DFT results

Nb3WO8 [P2/m], -2% biaxial strain in the (001) plane / PBE / electronic density of states near the Fermi level (within about 0.4 eV) 0.424 states/eV per atom / strain energy per atom 8.494 meV atom⁻¹ / avg. in-plane stress (+ = tension) -5.829 GPa
Y2Ni12As7 [P-6], -1% biaxial strain in the (0001) plane / PBE / electronic density of states near the Fermi level (within about 0.4 eV) 0.579 states/eV per atom / strain energy per atom 2.239 meV atom⁻¹ / avg. in-plane stress (+ = tension) -2.629 GPa
molybdenum diboride [P6₃/mmc, No. 194] / PW91 / electronic density of states near the Fermi level (within about 0.4 eV) 0.298 states/eV per atom
Fe3Co4Ni2Si3 [P-3m1], -2% biaxial strain in the (0001) plane / PBE / electronic density of states near the Fermi level (within about 0.4 eV) 0.832 states/eV per atom / spin polarisation near the Fermi level -46.06 % / highest spin moment of any atom 2.736 Bohr magnetons / strain energy per atom 9.622 meV atom⁻¹ / avg. in-plane stress (+ = tension) -7.627 GPa
TiTa2Nb3N6 [P3m1] / rev-vdW-DF2 / electronic density of states near the Fermi level (within about 0.4 eV) 0.304 states/eV per atom
YInBN₃ [C2/m, No. 12] / PBEsol / electronic density of states near the Fermi level (within about 0.4 eV) 0.054 states/eV per atom
Co₄GeSi₃ [P2₁, No. 4], +1.5% uniaxial deformation along [001], cell otherwise fixed / PBEsol (remark: doubtful) / electronic density of states near the Fermi level (within about 0.4 eV) 0.385 states/eV per atom
TaNb₇C₄N₄ [C2, No. 5] / LDA / electronic density of states near the Fermi level (within about 0.4 eV) 0.532 states/eV per atom
Mn₅Fe₅B₄Si₂ [Cm, No. 8], (001) in-plane biaxial strain of -3% / PBEsol / electronic density of states near the Fermi level (within about 0.4 eV) 0.932 states/eV per atom / spin polarisation near the Fermi level -5.06 % / highest spin moment of any atom 1.507 Bohr magnetons / strain energy per atom 21.57 meV atom⁻¹ / avg. in-plane stress (+ = tension) -11.73 GPa
B2 MnPd [Pm-3m] / PW91 / electronic density of states near the Fermi level (within about 0.4 eV) 0.594 states/eV per atom / highest spin moment of any atom 3.844 Bohr magnetons; vs experimental value: MnPd (P4/mmm): ordered moment 4.4 μB (for Mn, neutron diffraction)
La₅Bi₃ [P6₃/mcm, No. 193] / r2SCAN (remark: doubtful) / electronic density of states near the Fermi level (within about 0.4 eV) 0.960 states/eV per atom
HfZr₂Ni₃ [Amm2, No. 38], under uniaxial strain of +2.4% in the [100] direction / PBE / electronic density of states near the Fermi level (within about 0.4 eV) 0.798 states/eV per atom / strain energy per atom 3.233 meV atom⁻¹ / uniaxial stress (tension positive) 2.469 GPa